First-principles data

Crystal	Case	Method	Remark	Solution energy relative to bulk Ge [eV]	E_sol (ref. free Ge atom) [eV]
Ge atom dissolved interstitially in amorphous Zr2Al2O7	q = +1, EF = Eg/2 above the VBM, average of the lowest-energy sites of all cells	r2SCAN+rVV10 on r2SCAN geometries	not checked against measurements; a learned potential made the glass; charge or spin leaves the guest in some cells	2.12	-1.93